Relaxed structures from a DFT study of an N vacancy near the interface of Si3N4 on the polar faces of Al0.25Ga0.75N

They can include metastable forms and reference structures, such as a clean host or a free molecule. Learned potentials proposed many of the starting structures, and made any amorphous part.

A reaction's end (Al20Ga55H22N145Si50, charge +2), relaxed in HSE06:
292
Lattice="11.4786 0 0 -0.4415 11.4701 0 -0.3003 -0.2072 23.7841" pbc="T T T"
H 7.32 10.321 0.006
N 10.218 1.201 0.461
N 0.044 6.639 0.524
H 3.582 2.768 0.567
N 9.173 4.415 0.666
N 7.042 1.966 0.753
N 0.738 3.531 0.807
N 6.122 5.052 0.764
N 2.143 8.918 0.815
N 10.567 9.691 0.798
N 4.336 11.057 0.765
N 1.642 0.415 0.889
N 3.12 5.831 0.891
N 8.325 7.409 0.899
N 5.268 8.032 0.897
N 7.481 10.431 0.995
Ga 8.826 2.486 1.227
Al 0.414 1.68 1.342
Ga 1.784 7.084 1.349
Ga 10.155 7.874 1.329
Al 9.26 10.971 1.313
Ga 6.565 0.271 1.427
Ga 10.928 4.903 1.383
Ga 7.886 5.634 1.437
Al 0.824 10.176 1.394
Ga 3.34 0.638 1.474
Ga 6.06 3.302 1.501
Ga 2.41 4.257 1.463
Al 4.78 6.274 1.454
Ga 7.003 8.645 1.542
Ga 3.928 9.289 1.489
N 0.378 1.755 3.247
N 8.808 2.519 3.233
N 9.242 10.941 3.224
N 3.515 0.968 3.332
N 5.692 3.331 3.348
N 2.591 4.055 3.346
N 10.98 4.85 3.29
N 1.752 7.115 3.338
N 10.12 7.848 3.281
N 0.878 10.089 3.297
N 6.545 0.214 3.359
N 7.841 5.558 3.352
N 4.832 6.333 3.359
N 6.96 8.618 3.442
N 3.911 9.328 3.404
Ga 1.684 0.45 3.935
Ga 10.113 1.24 3.941
Al 3.057 5.847 3.934
Ga 10.561 9.652 3.932
Ga 7.039 1.993 3.968
Ga 3.918 2.764 3.966
Ga 0.801 3.515 3.966
Ga 9.217 4.293 3.952
Al 6.109 5.091 3.991
Ga -0.019 6.614 3.99
Ga 8.349 7.356 3.985
Al 5.231 8.087 4.018
Al 2.15 8.86 3.991
Ga 7.474 10.433 3.976
Ga 4.376 11.139 4.041
N 3.008 5.841 5.835
N 1.712 0.465 5.878
N 10.112 1.231 5.882
N 7.002 1.961 5.904
N 3.908 2.755 5.89
N 0.791 3.546 5.9
N 9.264 4.302 5.889
N 6.119 5.047 5.855
N -0.018 6.561 5.927
N 8.348 7.364 5.908
N 5.202 8.131 5.886
N 2.174 8.853 5.882
N 10.551 9.656 5.872
N 7.434 10.458 5.914
N 4.379 11.135 5.97
Al 6.561 0.211 6.545
Ga 8.782 2.502 6.525
Ga 5.678 3.264 6.54
Ga 2.581 4.051 6.528
Al 10.996 4.805 6.523
Ga 7.889 5.562 6.507
Ga 4.784 6.325 6.527
Al 1.731 7.096 6.496
Ga 10.126 7.878 6.539
Ga 6.987 8.646 6.514
Al 3.903 9.365 6.527
Ga 9.224 10.918 6.549
Ga 3.468 0.971 6.569
Ga 0.396 1.74 6.564
Ga 0.844 10.145 6.556
N 6.545 0.215 8.434
N 11.003 4.789 8.41
N 7.836 5.552 8.43
N 1.736 7.094 8.376
N 6.953 8.626 8.447
N 3.93 9.33 8.407
N 3.434 1.004 8.515
N 0.427 1.7 8.519
N 8.767 2.501 8.453
N 5.637 3.283 8.482
N 2.622 4.005 8.473
N 4.833 6.315 8.471
N 10.116 7.911 8.47
N 0.856 10.192 8.514
N 9.221 10.914 8.49
Ga 9.21 4.31 9.035
Ga -0.03 6.602 9.031
Ga 8.323 7.36 9.023
Al 5.229 8.09 9.036
Ga 10.097 1.233 9.116
Ga 6.989 1.998 9.099
Al 3.906 2.759 9.113
Ga 0.852 3.515 9.138
Al 6.115 5.033 9.057
Ga 3.028 5.814 9.098
Ga 2.163 8.856 9.116
Ga 7.436 10.408 9.094
Ga 4.318 11.132 9.072
Al 1.727 0.454 9.171
Ga 10.568 9.693 9.198
N 6.132 4.997 10.944
N -0.014 6.638 10.948
N 8.346 7.38 10.925
N 5.213 8.081 10.918
N 3.907 2.764 11.006
N 9.201 4.31 10.951
N 2.968 5.837 11.039
N 7.435 10.408 11.049
N 4.269 11.045 11.005
N 1.693 0.45 11.087
N 10.075 1.292 11.053
N 7.041 1.978 11.061
N 0.825 3.494 11.125
N 2.181 8.804 11.077
N 10.562 9.752 11.208
Ga 10.972 4.862 11.531
Ga 6.469 0.165 11.596
Al 8.791 2.576 11.579
Ga 5.674 3.227 11.638
Ga 7.865 5.617 11.582
Ga 4.786 6.266 11.564
Ga 10.101 7.897 11.607
Ga 6.984 8.592 11.569
Al 3.929 9.261 11.607
Ga 3.48 0.964 11.71
Al 0.36 1.705 11.652
Al 1.671 7.069 11.68
Ga 2.607 4.055 11.792
Ga 9.134 11.024 11.762
Ga 0.946 10.115 11.869
H 0.247 1.502 13.23
H 3.713 1.119 13.293
N 6.095 0.017 13.427
N 8.941 2.939 13.383
N 10.795 5.193 13.455
N 8.075 5.763 13.492
N 5.007 6.093 13.46
N 9.985 7.808 13.496
N 6.971 8.27 13.454
N 1.386 7.154 13.55
N 4.051 8.681 13.557
N 5.571 3.134 13.739
N 2.947 4.271 13.671
N 9.018 -0.001 13.808
N 1.573 9.835 13.817
H -0.019 4.53 13.879
Si 9.149 4.56 13.927
H 4.26 9.613 13.947
H 6.54 3.388 13.957
Si 8.388 7.403 14.003
Si 5.48 7.605 14.042
Si -0.221 6.835 14.113
Si 4.548 4.646 14.225
H 0.448 2.651 14.31
Si 2.377 8.345 14.314
H 9.317 10.979 14.36
Si 5.61 1.347 14.453
Si 6.954 11.187 14.489
Si 8.838 1.722 14.567
N 0.552 3.387 15.018
Si 2.171 3.899 15.136
Si 0.9 10.609 15.111
N 7.26 1.382 15.156
N 1.532 0.809 15.404
N 10.674 10.656 15.526
N 9.195 4.313 15.594
N 3.367 2.743 15.729
N 8.453 7.85 15.709
N 4.659 0.473 15.775
N 10.094 1.836 15.77
N 5.676 7.647 15.756
N 6.58 10.173 15.79
N -0.394 6.782 15.868
Si 10.608 3.458 16.023
N 4.697 4.833 15.962
N 2.8 8.045 16.011
Si -0.099 0.811 16.133
Si 3.031 1.18 16.16
H 9.031 5.106 16.198
N 1.941 5.239 16.28
Si 7.023 8.581 16.283
Si 9.794 7.578 16.738
Si 4.364 7.927 16.749
N 1.276 10.024 16.752
Si 5.258 10.859 16.767
H 6.403 2.037 16.914
Si 4.537 3.341 16.852
Si 0.477 5.745 17.006
Si 3.437 5.385 17.071
Si -0.375 10.197 17.142
Si 2.5 9.16 17.439
N 4.234 9.574 17.391
N 11.045 4.215 17.47
N 5.699 2.357 17.587
H 6.773 6.054 17.699
N 2.634 1.348 17.825
N 10.289 8.912 17.782
N -0.155 0.313 17.859
N 9.375 6.433 17.936
N 6.841 0.111 18.029
N 4.043 6.702 17.963
N 7.065 8.756 18.004
N 3.514 3.998 18.093
H 2.063 0.612 18.211
H 8.754 2.138 18.419
N 0.578 6.739 18.446
Si 7.905 5.998 18.639
Si 7.356 10.346 18.718
Si 2.655 2.739 18.813
Si 10.031 3.889 18.893
Si 5.933 1.273 18.997
N 9.609 2.205 18.964
Si 10.33 0.681 19.244
N 8.32 4.431 19.193
Si 10.536 6.514 19.217
N 2.092 8.844 19.183
N 8.956 10.665 19.348
Si 10.091 9.295 19.473
Si 6.475 8.121 19.56
Si 4.238 6.293 19.679
N 4.974 -0.017 19.826
N 1.232 3.035 19.787
Si 1.576 7.269 19.779
N 10.884 4.981 19.936
N 3.674 2.35 20.14
N 5.386 4.921 20.085
N 2.531 5.861 20.126
N 7.471 6.858 20.101
N 4.87 7.935 20.131
N 6.339 2.498 20.226
N 9.874 7.776 20.166
N 6.614 9.755 20.161
Si 7.069 4.069 20.282
N 2.11 0.314 20.36
Si 1.083 4.666 20.438
N -0.05 9.886 20.438
Si 1.689 10.059 20.408
Si 4.861 3.377 20.635
Si 4.773 9.75 20.636
Si 3.737 0.73 20.668
Si 1.081 1.6 20.851
H -0.41 10.697 20.95
N 10.953 0.939 20.974
Si 8.667 7.38 21.306
H 0.127 8.233 21.346
N 0.677 7.376 21.402
N 3.13 9.913 21.503
Si 7.248 10.091 21.751
N 8.357 0.277 22.015
N 7.325 4.324 22.031
N 0.749 4.835 22.167
N 9.523 6.038 22.217
N 8.179 8.743 22.177
N 5.521 10.159 22.25
H 7.549 0.831 22.313
Si 9.794 1.251 22.335
N 4.495 3.642 22.331
N 4.011 0.934 22.38
N 1.6 2.3 22.362
N 10.076 3.034 22.374
H 5.433 6.157 22.426
Si -0.187 6.251 22.471
Si 3.324 2.431 22.737
Si 8.938 4.418 22.668
Si 5.759 4.765 22.779
Si 4.044 10.818 22.785
Si 0.314 3.363 22.856
H 1.913 8.694 23.578
H 10.202 9.459 23.561
H 7.973 7.381 23.674
H 4.999 7.879 23.662

A reaction's end (Al20Ga55H22N145Si50, charge +2), relaxed in HSE06:
292
Lattice="11.4786 0 0 -0.4415 11.4701 0 -0.3003 -0.2072 23.7841" pbc="T T T"
H 7.313 10.317 0.004
N 10.211 1.194 0.453
N 0.05 6.624 0.522
N 9.188 4.405 0.669
N 7.03 1.961 0.751
N 0.754 3.514 0.804
N 6.123 5.04 0.762
N 3.121 5.782 0.81
N 2.147 8.884 0.814
N 10.577 9.68 0.797
N 4.326 11.07 0.773
N 1.646 0.406 0.893
N 8.323 7.391 0.897
N 5.261 8.038 0.883
N 7.483 10.423 0.992
Ga 8.809 2.482 1.225
Al 0.41 1.667 1.326
Ga 2.613 3.951 1.347
Ga 10.151 7.865 1.324
Al 9.265 10.963 1.305
Ga 6.561 0.265 1.421
Ga 3.354 0.764 1.429
Ga 10.964 4.872 1.384
Ga 7.895 5.606 1.438
Al 4.835 6.282 1.442
Ga 1.745 7.073 1.379
Al 0.842 10.173 1.393
Ga 5.964 3.261 1.466
Ga 7.01 8.64 1.536
Ga 3.922 9.313 1.486
N 0.384 1.744 3.235
N 8.811 2.507 3.228
N 9.247 10.929 3.217
N 3.516 0.965 3.327
N 5.694 3.318 3.34
N 2.624 4.051 3.28
N 10.986 4.837 3.288
N 4.81 6.313 3.322
N 1.773 7.08 3.32
N 10.127 7.835 3.276
N 0.885 10.067 3.294
N 6.548 0.203 3.354
N 7.842 5.547 3.35
N 6.96 8.602 3.435
N 3.913 9.317 3.398
Ga 1.696 0.438 3.915
Ga 10.121 1.232 3.932
Ga 0.828 3.51 3.926
Ga 9.222 4.278 3.947
Al 3.057 5.807 3.942
Ga 10.566 9.643 3.925
Ga 7.04 1.986 3.953
Ga 3.925 2.752 3.967
Al 6.11 5.069 3.974
Ga -0.021 6.595 3.984
Ga 8.353 7.343 3.98
Al 5.228 8.078 4.006
Al 2.159 8.845 3.984
Ga 7.476 10.424 3.969
Ga 4.372 11.138 4.027
N 6.119 5.04 5.84
N 3.012 5.824 5.83
N 1.717 0.451 5.866
N 10.116 1.221 5.873
N 7.004 1.952 5.894
N 3.911 2.745 5.89
N 0.804 3.537 5.873
N 9.269 4.291 5.883
N -0.01 6.552 5.917
N 8.352 7.354 5.902
N 5.204 8.114 5.873
N 2.178 8.835 5.872
N 10.554 9.644 5.865
N 7.437 10.447 5.907
N 4.382 11.123 5.96
Al 6.563 0.202 6.535
Ga 0.403 1.731 6.546
Ga 8.785 2.491 6.517
Ga 5.683 3.254 6.533
Ga 2.584 4.034 6.529
Al 11.005 4.791 6.509
Ga 7.892 5.551 6.498
Ga 4.788 6.313 6.524
Al 1.735 7.083 6.495
Ga 10.13 7.868 6.533
Ga 6.99 8.635 6.507
Al 3.907 9.353 6.517
Ga 0.848 10.135 6.545
Ga 9.228 10.909 6.542
Ga 3.47 0.958 6.561
N 6.548 0.207 8.426
N 8.77 2.492 8.445
N 11.008 4.778 8.398
N 7.839 5.543 8.422
N 1.74 7.084 8.372
N 6.955 8.617 8.44
N 3.933 9.32 8.399
N 3.437 0.994 8.509
N 0.431 1.693 8.506
N 5.641 3.276 8.476
N 2.624 3.996 8.471
N 4.837 6.305 8.466
N 10.119 7.9 8.464
N 0.86 10.181 8.505
N 9.224 10.905 8.484
Ga 9.214 4.301 9.027
Ga -0.027 6.591 9.027
Ga 8.325 7.351 9.017
Al 5.233 8.082 9.032
Ga 10.101 1.225 9.108
Ga 6.992 1.989 9.093
Al 3.91 2.748 9.108
Ga 0.854 3.505 9.133
Al 6.119 5.023 9.054
Ga 3.031 5.804 9.097
Ga 2.166 8.848 9.111
Ga 7.439 10.4 9.088
Ga 4.322 11.123 9.067
Al 1.729 0.445 9.162
Ga 10.572 9.684 9.192
N 9.205 4.304 10.945
N 6.135 4.99 10.941
N -0.011 6.631 10.945
N 8.348 7.373 10.92
N 5.216 8.074 10.914
N 10.078 1.286 11.045
N 3.911 2.756 11
N 2.971 5.83 11.036
N 7.436 10.402 11.045
N 4.272 11.037 11
N 1.694 0.442 11.078
N 7.045 1.972 11.056
N 0.828 3.487 11.12
N 2.184 8.797 11.072
N 10.564 9.745 11.203
Ga 10.975 4.855 11.529
Ga 6.471 0.159 11.596
Al 0.363 1.698 11.646
Al 8.795 2.57 11.575
Ga 5.676 3.22 11.634
Ga 7.868 5.61 11.58
Ga 4.79 6.26 11.562
Ga 10.104 7.89 11.604
Ga 6.988 8.586 11.567
Al 3.932 9.254 11.604
Ga 3.48 0.956 11.705
Al 1.674 7.062 11.678
Ga 2.611 4.047 11.788
Ga 9.137 11.018 11.756
Ga 0.948 10.109 11.865
H 0.251 1.498 13.225
H 3.699 1.109 13.286
N 6.098 0.019 13.428
N 8.945 2.936 13.38
N 10.799 5.189 13.453
N 8.078 5.759 13.491
N 5.011 6.091 13.458
N 1.389 7.15 13.55
N 9.987 7.804 13.495
N 6.974 8.268 13.453
N 4.054 8.678 13.555
N 5.573 3.131 13.737
N 2.949 4.269 13.667
N 9.021 -0.003 13.806
N 1.574 9.829 13.814
H -0.016 4.526 13.879
Si 9.153 4.556 13.926
H 4.262 9.611 13.944
H 6.543 3.387 13.952
Si 8.39 7.4 14.004
Si 5.483 7.604 14.043
Si -0.219 6.831 14.114
Si 4.55 4.643 14.223
H 0.451 2.648 14.314
Si 2.379 8.341 14.314
H 9.319 10.977 14.358
Si 5.619 1.349 14.459
Si 6.958 11.187 14.492
Si 8.843 1.72 14.566
N 0.555 3.385 15.02
Si 2.174 3.9 15.133
Si 0.901 10.604 15.109
N 7.266 1.383 15.159
N 1.532 0.805 15.394
N 10.675 10.652 15.526
N 9.2 4.31 15.593
N 3.37 2.745 15.727
N 8.454 7.848 15.713
N 4.663 0.478 15.777
N 10.099 1.835 15.769
N 5.678 7.651 15.757
N 6.586 10.179 15.797
N -0.393 6.78 15.87
Si 10.611 3.456 16.026
N 4.7 4.835 15.959
N 2.803 8.046 16.012
Si -0.096 0.808 16.13
Si 3.03 1.182 16.154
H 9.031 5.103 16.195
N 1.942 5.245 16.27
Si 7.025 8.584 16.288
Si 9.795 7.576 16.742
Si 4.367 7.931 16.751
N 1.277 10.021 16.751
Si 5.26 10.866 16.774
H 6.403 2.045 16.942
Si 4.535 3.346 16.855
Si 0.481 5.744 17.006
Si 3.437 5.393 17.064
Si -0.374 10.195 17.142
Si 2.503 9.163 17.442
N 4.235 9.578 17.393
N 11.049 4.214 17.475
N 5.691 2.365 17.605
H 6.779 6.048 17.706
N 2.616 1.352 17.812
N 10.293 8.908 17.786
N -0.155 0.31 17.858
N 9.381 6.43 17.943
N 6.824 0.116 18.047
N 4.047 6.703 17.965
N 7.063 8.76 18.009
N 3.506 4.01 18.086
H 2.049 0.617 18.203
H 8.75 2.139 18.437
N 0.587 6.735 18.451
Si 7.91 5.996 18.647
Si 7.35 10.352 18.726
Si 2.664 2.738 18.804
Si 10.037 3.888 18.901
Si 5.907 1.279 19.022
N 9.615 2.205 18.967
Si 10.334 0.68 19.247
N 8.325 4.431 19.206
Si 10.545 6.512 19.222
N 2.098 8.847 19.19
N 8.957 10.664 19.35
Si 10.095 9.295 19.477
Si 6.475 8.123 19.566
Si 4.245 6.289 19.68
N 1.258 3.035 19.801
Si 1.584 7.271 19.782
N 4.967 -0.025 19.861
N 10.898 4.979 19.945
N 3.731 2.332 20.072
N 5.386 4.913 20.108
N 2.541 5.866 20.145
N 7.474 6.861 20.105
N 4.871 7.931 20.14
N 9.884 7.774 20.172
N 6.613 9.755 20.169
N 6.351 2.492 20.258
Si 7.07 4.061 20.292
N 2.118 0.318 20.372
Si 1.099 4.662 20.442
N -0.043 9.886 20.442
Si 1.698 10.064 20.419
Si 3.737 0.753 20.695
Si 4.858 3.365 20.664
Si 4.77 9.752 20.652
Si 1.093 1.601 20.866
N 10.959 0.939 20.975
H -0.404 10.698 20.952
Si 8.67 7.382 21.308
N 0.686 7.374 21.413
H 0.142 8.236 21.36
N 3.127 9.906 21.527
Si 7.249 10.092 21.756
N 8.357 0.278 22.009
N 7.329 4.328 22.04
N 0.774 4.836 22.183
N 9.527 6.035 22.22
N 8.181 8.743 22.181
H 7.548 0.836 22.294
Si 9.796 1.248 22.332
N 5.522 10.158 22.264
N 4.006 0.956 22.409
N 1.605 2.293 22.373
N 10.081 3.036 22.368
N 4.472 3.643 22.356
H 5.419 6.15 22.44
Si -0.19 6.245 22.465
Si 8.945 4.412 22.675
Si 5.765 4.755 22.776
Si 4.043 10.83 22.797
Si 3.313 2.431 22.926
Si 0.319 3.349 22.86
H 2.786 5.571 23.572
H 5.009 7.91 23.649
H 1.909 8.671 23.576
H 10.216 9.451 23.559
H 7.972 7.36 23.672
